Calculated properties

r2SCAN+rVV10 predicts that the etch step (*N)(*O)2Si(NH2) + HF(g) → (*O)2SiF(NH2) + *NH (HF breaking the Si-N back bond) on amorphous Si2N2O with 1.7 NH2, 3.4 OH and 3.4 NH per nm² (at the Si that starts bonded to O at 1.63, O at 1.64, N at 1.71 and N at 1.72 Å, whose 1.72 Å bond breaks, 1.18 nm² cell) (remark: its edge-sharing tetrahedra may be unusually reactive; one patch of a glass that a learned potential made; one site of one small amorphous model; the surface is metastable, as it has a lower form) has an interatomic distance between the newly bonded Si and F atoms in the product of 1.61 angstrom and an interatomic distance between the newly bonded N and H atoms in the product of 1.01 angstrom.
binary-encounter-Bethe (BEB) theory on G0W0 levels//ωB97X-D3(BJ) gives gaseous Se2 (name: diselenium) (remark: not checked against measurements) a total electron-impact ionization cross section Q_ion(10 eV) of 0.244 Å², a total electron-impact ionization cross section Q_ion(12 eV) of 1.02 Å², a total electron-impact ionization cross section Q_ion(15 eV) of 2.78 Å², a total electron-impact ionization cross section Q_ion(20 eV) of 5.01 Å², a total electron-impact ionization cross section Q_ion(30 eV) of 7.58 Å² and a total electron-impact ionization cross section Q_ion(50 eV) of 8.95 Å².
HISS predicts that the Hf_{Ga}–V_{O} pair in monoclinic Ga2O3 (mean bond lengths 2.00 Å to the 6 O neighbours of the Ga site and 1.87 Å to the 3 Ga neighbours of the O site, net magnetization 1 μB at charge +2 and 0 μB at charge +1, metastable configuration of charge +2) (remark: one charge is never the lowest (negative U); the pair isn't bound at some charges; this method missed its lab check) has an E(2+/+) - E_VBM of 2.20 eV and an E_CBM - E(2+/+) of 3.19 eV.
r2SCAN-D4/SMD//B3LYP-D4 predicts that the aqueous etch step in which acetic acid breaks the Zr-O bond of the ZrO2 model cluster Zr(OH)3-OZr(OH)3 (3 extra explicit H2O, [etchant] = 1 M, incoming ligand coordinates to the metal first) (remark: this method missed its lab check; the metal has fewer neighbors than in many solids, so may react far more easily than its film; the metal may hold too few waters; ωB97M-V's barriers on metals are below measured ones; forms with a further bridge, which can be much lower, were left out) has an effective activation Gibbs energy at 25 °C (maximum rise above the lowest preceding minimum, reactants included) of 43.1 kJ/mol and a common logarithm of the transition-state theory (TST) rate per bond per second in 1 molar etchant at 25 °C of 5.2.
HSE06 ΔSCF on r2SCAN+rVV10 geometries gives an N atom (bonded to 2 C and Ta, and to Si of the surface) of intact adsorbed Ta(NMe2)5 on Si(100)-(2×1), with one F on each dimer atom (coverage 0.85 per nm²) (remark: its lab check passed, but had no case like this; at best metastable, as a reacted form is lower) a N 1s binding energy (referenced to the vacuum level of the adsorbate-free surface, calibrated to one measured line) of 405.23 eV.
HSE06 ΔSCF on r2SCAN geometries gives F on O's site next to Y on Hf's site in monoclinic HfO2 (space group P21/c) (charge 0, on the O site with 3 Hf at 2.04 to 2.14 Å, atom: Hf with 6 O at 2.04 to 2.22 Å and 1 F at 2.11 Å, 2.1 Å from the defect) (remark: such values missed their lab check, which had only other elements; the frozen core may make Hf's shifts 10 to 20% too large) a change in hafnium 4f binding energy from its perfect-crystal value of 0.29 eV.
harmonic transition-state theory on optB88-vdW//rev-vdW-DF2 gives the ZrHF3* → ZrF3* + H* step on Al-terminated D0₂₃-ZrAl3(110) (remark: the same calculation in rev-vdW-DF2 missed its lab check on barriers) a lg(k_fwd/s⁻¹) at 200 °C of 5.9, a lg(k_fwd/s⁻¹) at 300 °C of 7.3, a lg(k_fwd/s⁻¹) at 400 °C of 8.3 and a base-10 logarithm of the per-site reverse rate constant in s⁻¹ at 300 °C and unit coverages of 11.4.
PBEsol gives Sn substituting for Al at the Σ3 (111)[1-10] symmetric tilt grain boundary in CsCl-type NiAl (1.76 solute atoms per nm²) (remark: not checked against measurements) an E_seg (best site, relative to the matching site in bulk NiAl, negative if bound) of -0.82 eV.
HSE06 predicts that the Si_{C}–H_{i} pair in 4H-SiC (C(h) site, total magnetization 0 μ_B (q = +1) and 1 μ_B (q = 0), metastable structure at q = +1) (remark: one charge is never the lowest (negative U); one vibration describes it poorly; such values missed their lab check) has a Huang–Rhys factor in charge state +1, starting from the geometry of charge state 0 of 12, an effective phonon energy ħΩ in charge state +1, along the +1/0 configuration coordinate of 75 meV, an effective phonon energy ħΩ in charge state 0, along the +1/0 configuration coordinate of 93 meV and a FWHM at 0 K of the luminescence from hole capture by a centre of charge 0 of 0.47 eV.
HSE06 predicts that a Ga atom (bonded to 4 O at 1.81 to 1.89 Å; 2.4 Å from the defect's centre; 0.4 Å into the amorphous InGa3Zn2O8 from the interface) at an O vacancy (charge +2; 0.2 Å into the amorphous InGa3Zn2O8 from the interface) in a stack of a-Al2O3 on a-InGa3Zn2O8 (remark: one small model of the interface; includes a wider rearrangement of the stack) has a Ga IAO charge (ground state) of 1.12 e.
r2SCAN-D4/SMD//B3LYP-D4 predicts that the aqueous Si-N bond-breaking etch reaction between two HF molecules and the Si(NH2)F2-N(SiH3)2 cluster model of SiN_x (1 M pre-complexed etchant, +3 explicit H2O, associative route) (remark: this method missed its lab check; rough, as its top isn't a saddle; ωB97M-V's Si-N barriers are far below those from measured etch rates) has an effective activation Gibbs energy at 25 °C (maximum rise above the lowest preceding minimum, reactants included) of 32.9 kJ/mol and a log10 k (Eyring, per bond, k in s⁻¹, 25 °C, 1 M preassociated etchant) of 7.0.
LDA on rescaled PBEsol geometries predicts that an A-step kink (close-packed edge, square microfacet) on (111) terraces of Pt (space group Fm-3m) (calculated on vicinal (9 7 13) with 9.3 Å wide terraces and a kink–kink distance of 6.9 Å, no reconstruction) (remark: the same calculation in r2SCAN+rVV10 missed its lab check) has a kink formation energy Ek of 221 meV, an estimated mean separation of thermally excited kinks (25 °C, independent-kink approximation) of 740 nm, an estimated mean separation of thermally excited kinks (200 °C, independent-kink approximation) of 31 nm and an estimated mean separation of thermally excited kinks (400 °C, independent-kink approximation) of 6.5 nm.
ωB97M-V//ωB97X-D3(BJ) predicts that the exchange reaction GeH2Cl2(g) + BH3(g) → GeH3Cl(g) + BH2Cl(g) (remark: not checked against measurements) has a heat of reaction ΔH at 298 K of -29.5 kJ/mol, a ΔGr at 1 bar and 100 °C of -33.1 kJ/mol, a ΔGr at 1 bar and 200 °C of -33.9 kJ/mol, a ΔGr at 1 bar and 300 °C of -34.7 kJ/mol and a ΔGr at 1 bar and 400 °C of -35.4 kJ/mol.
HSE06 predicts that C on O's site in bixbyite In2O3 (space group Ia-3) (remark: this charge state isn't settled) has a nearest-neighbour distance dNN of C (neighbour: O), charge +6 of 1.27 angstrom and a C dopant offset from the lattice site at q = +6 of 1.59 angstrom.
LAK on r2SCAN geometries predicts that α-Ga2O3 (R-3c) with Ge at 6.25% of the Ga positions and a dopant density of 2.6 × 10²¹ /cm³ (periodically repeated neutral dopants, lattice constants fixed at the undoped r2SCAN values, no SOC) (remark: not checked against measurements) has a Fermi level relative to the conduction band minimum of the undoped host at the same electron concentration with a jellium background of 1.792 eV.
transition-state theory on r2SCAN+rVV10 predicts that the reaction W-O + HCl → W-Cl + H-O of one molecule with one W-O bond in amorphous phase of WO3 (one typical bond, r = 1.93 Å, θ(W–O–W) = 109°, nearest neighbors of attacked W: 6 O, of leaving O: 2 W) (remark: not checked against measurements; a learned potential made the glass; its cells are open ones, with large voids; may be several orders of magnitude too high; the search is unsure in glasses with a metal; the attacked bond doesn't fully break; no tunnelling or back reaction) has a log₁₀ k (k in s⁻¹, from the reactant complex, 25 °C) of -4.4 and a decadic logarithm of the rate in s⁻¹, normalised per bond, with the dissolved molecules in equilibrium with 1 bar of gas at 25 °C of -4.5.